Q: What does SevenNet-l3i5 (machine-learned potential) give for EuCuAuGe2 in F222?
A: The ΔE$_{mix}$ vs. I4/mmm EuCu$_{2}$Ge$_{2}$ and I4/mmm EuAu$_{2}$Ge$_{2}$ is 6.278 meV per atom.